First-principles data

compound  space group  case  theory  mean electron effective mass [m_e]
AlIn3O6  R3  sheared by +1.8% between the [1-100] and [0001] axes  PBE  0.19